First-principles data

gallium zinc oxide (amorphous, 2 Ga per 1 Zn), Ga atom (bonded to 4 O; 3.69 Å from the defect) at an O vacancy holding two H (charge 0; as two H on metals; the missing O was bonded to 2 Ga and 1 Zn; nearest metals Ga at 1.7 Å, Ga at 1.9 Å, Zn at 2.0 Å, Zn at 3.0 Å and Ga at 3.1 Å) / DFT-r2SCAN (remark: not checked against measurements; a learned potential made the glass; with the core hole its sign may differ) / initial-state Ga 1s binding energy relative to the average for gallium in the defect-free film: -0.15 eV / ΔE$_{B}$(Ga 1s, initial state) with respect to the same site in the defect-free cell: 0.04 eV